Computed values

- Gd- and F-doped o-Hf<sub>0.5</sub>Zr<sub>0.5</sub>O<sub>2</sub> (Pca2₁), Gd on 6.25% of cation sites and F on 3.12% of anion sites, fully relaxed, one Hf<sub>15</sub>Zr<sub>15</sub>Gd<sub>2</sub>O<sub>62</sub>F<sub>2</sub> SQS, uniform switching through the tetragonal P4_2/nmc structure: r2SCAN+rVV10 (remark: 4f levels left out) volume per cation site (at the transition state) 34.06 Å³, theoretical band gap (at the transition state) 4.80 eV
- HCl attack on a Ti(OH)<sub>3</sub>-OTi(OH)<sub>3</sub> cluster representing TiO<sub>2</sub> with Ti–O bond rupture in aqueous medium, explicit solvation by 3 extra waters, 1 molar etchant in preassociated form, bond from metal to entering group formed first: r2SCAN-D4/SMD//B3LYP-D4 (remark: this method missed its lab check; includes the metal's uptake of water; the metal may hold too few waters; forms with a further bridge, which can be much lower, were left out) Gibbs energy of the product complex relative to the separated reactants (25 °C) 17.9 kJ/mol
- Ruddlesden-Popper phase Sr<sub>3</sub>Ti<sub>2</sub>O<sub>7</sub>, (001) film clamped to the lattice of SrRuO3, space group I4/mmm, the ideal Ruddlesden-Popper cell's axes a ≤ b, single domain at 0 K and fixed strain: GGA-PBEsol (remark: the same calculation in r2SCAN+rVV10 missed its lab check) permittivity between fields of ±1 MV/cm (normal to the film) 28.6, polarization induced by 1 MV/cm (normal to the film) 2.44 μC/cm², energy density stored at 1 MV/cm (normal to the film) 1.22 J/cm³
- gas-phase dissociative electron attachment e⁻ + AlCl3(PMe3) → AlCl3⁻ + PMe3: PBE0-D3(BJ)//ωB97X-D3(BJ) (remark: not checked against measurements) thermochemical threshold energy at 0 K 0.26 eV
- near-interface O dangling-bond defect (O bonded to two Al) with additional H in a-Al<sub>2</sub>O<sub>3</sub>/monolayer MoS<sub>2</sub>, in the amorphous Al<sub>2</sub>O<sub>3</sub>, 1.8 Å away from interface 1: r2SCAN+rVV10 (remark: one site in one model; a lower structure may be missing; not checked against measurements) binding energy (positive if bound) relative to interstitial H 6.5 Å into the amorphous Al2O3 (Fermi level at the VBM of monolayer MoS2) 1.19 eV, binding energy (positive if bound) relative to interstitial H 6.5 Å into the amorphous Al2O3 (Fermi level at mid-gap of monolayer MoS2) 1.19 eV, binding energy (positive if bound) relative to interstitial H 6.5 Å into the amorphous Al2O3 (Fermi level at the CBM of monolayer MoS2) 1.19 eV
- gaseous Ta(SiH3)Cl4, name: tetrachloro(silyl)tantalum: ωB97X-D3(BJ) zero-point energy 0.830 eV
- the aqueous reaction HCl + InCl2(SbH2)(H2O) → InCl3(H2O) + SbH3, undissociated molecules at 1 mol/L in pure water, no explicit solvent: ωB97M-V/SMD//B3LYP-D4 (remark: checked against only a few measurements) Gibbs energy of reaction at 25 °C -15.7 kJ/mol, electronic energy of reaction -10.2 kJ/mol
- baddeleyite-type HfO<sub>2</sub>, Au<sub>Hf</sub>, total magnetic moment 0 μB for q = -3 and 1 μB for q = -4: r²SCAN (remark: it has rearranged away from the named sites; one charge is never the lowest (negative U); such values missed their lab check) relaxation energy (charge -3, from the geometry of charge -4) 1.88 eV, Huang Rhys factor (charge -3, from the geometry of charge -4) 82, effective phonon energy (charge -3, along the -3/-4 configuration coordinate) 20 meV, effective phonon energy (charge -4, along the -3/-4 configuration coordinate) 17 meV
- the first transition state in the aqueous cleavage of the Si-Si bond of SiH2(OH)-SiH2SiH3 (a cluster model of silicon) by OH⁻, 3 further explicit waters, etchant at 1 mol/L, associative path; at this point: Si-O forms: ωB97M-V/SMD//B3LYP-D4 Si-Si Wiberg bond order (bond to the leaving group) 0.95, intrinsic atomic orbital charge on the central Si 0.88 e, intrinsic atomic orbital charge on the leaving Si 0.16 e, Si-O Wiberg bond order (forming bond) 0.12
- zinc-blende SiC, Va<sub>Si</sub>-mediated Ge<sub>Si</sub> diffusion, path: the lowest for long-range travel, charge 0: GGA-PBEsol (remark: not checked against measurements) lowest principal value of the saddle's elastic dipole less the ground state's orientation average (positive if it expands the crystal) 1.6 eV, middle principal value of the saddle's elastic dipole less the ground state's orientation average (positive if it expands the crystal) 11.7 eV, highest principal value of the saddle's elastic dipole less the ground state's orientation average (positive if it expands the crystal) 29.5 eV
- gas-phase reaction GeEt4 + H2O → GeEt3(OH) + C2H6: transition-state theory on ωB97M-V//PBE0-D3(BJ) (remark: not checked against measurements; the barrier from the reactants' complex may be much higher) log10 of the rate per molecule in s⁻¹ under 100 Pa of the co-reactant (200 °C) -20.7, log10 of the rate per molecule in s⁻¹ under 100 Pa of the co-reactant (300 °C) -16.5, log10 of the rate per molecule in s⁻¹ under 100 Pa of the co-reactant (400 °C) -13.6
- CdMe2 adsorbed on hydroxylated α-Al2O3(0001), with 15.3 bridging OH per nm², coverage 0.73 per nm², intact: r2SCAN+rVV10 deformation energy of the surface 0.14 eV, deformation energy of the adsorbate 0.28 eV, interaction energy of the deformed adsorbate and surface -1.21 eV, nonlocal dispersion term of the adsorption energy -0.33 eV